First-principles data

- bare monoclinic HfO2(-111), etch step *HfBr + HBr(g) → *HfBr-Br + H (on 1 O) (HBr splitting its H-Br bond; once the site has reacted with 1 HBr), 1.31 nm² cell: r²SCAN+rVV10 (remark: not checked against measurements; the product isn't quite the equation's; the saddle may be that of another motion) reverse barrier (from an intermediate) 0.70 eV
- α-quartz SiO2(0001) with 9.7 geminal silanols per nm², etch step (*O)2SiF2 + CH3F(g) → (*O)SiF3 + *OCH3 (CH3F breaking the Si-O back bond), 1.44 nm² cell: transition-state theory on HSE06-D3(BJ)//r²SCAN+rVV10 with a ωB97M-V cluster correction (remark: r2SCAN+rVV10 missed its lab check on barriers) log10 of the rate of crossing the barrier in s⁻¹ (from the gas at 1 Torr, per free site, 25 °C) -49.5, log10 of the rate of crossing the barrier in s⁻¹ (from the gas at 1 Torr, per free site, 250 °C) -27.7, log10 of the rate of crossing the barrier in s⁻¹ (from the gas at 1 Torr, per free site, 600 °C) -15.9, log10 of the rate constant of crossing the barrier in s⁻¹ (from the adsorbed state, 25 °C) -46.0, log10 of the rate constant of crossing the barrier in s⁻¹ (from the adsorbed state, 250 °C) -21.8, log10 of the rate constant of crossing the barrier in s⁻¹ (from the adsorbed state, 600 °C) -8.8